Simulation summary

Compound & Case & Functional & Remark & Ir 4f7/2 binding energy (referenced to the Fermi level, calibrated to one measured line) [eV] & Ir 4f7/2 chemical shift referenced to the substrate's own Ir 4f7/2 line [eV] & Initial-state contribution to the substrate-referenced iridium 4f7/2 binding-energy shift [eV] & Relaxation contribution to the Ir 4f7/2 chemical shift with respect to the substrate peak [eV] \\
\hline
clean (111) surface of iridium & surface Ir atom (bonded to 9 Ir, and to Cl of the adsorbate; level with the adsorbate-free surface's top heavy atom; one of 5 alike) beside the adsorbed product of the step WCl5 → WCl4* + Cl*, coverage 0.98 per nm² & r²SCAN ΔSCF on r²SCAN+rVV10 geometries & its lab check passed, but had no case like this; the product may have lower forms & 60.52 & -0.29 & -0.31 & 0.02 \\